Computed values

Within ωB97M-V/C-PCM//B3LYP-D4, the aqueous cleavage of the Si-Si bond of SiH(NH2)2-SiH3 (a cluster model of silicon-rich nitride) by F⁻ (3 further explicit waters, etchant at 1 mol/L, associative path) (remark: this method missed its lab check) is found to have a Gibbs free energy change from the separated reactants to the product complex at 25 °C of -76.6 kJ/mol.